| crystal | case | method | remark | electron affinity [eV] |
|---|---|---|---|---|
| P | sheet | DFT-PBE | - | 4.12 |
| ZrSSe | sheet, +1% biaxial strain in its plane | DFT-PBE | doubtful | 5.18 |
| HfSSe | sheet | DFT (LDA) | - | 5.30 |
| La2O2Bi2Se3S | sheet | DFT (LDA) | doubtful | 4.71 |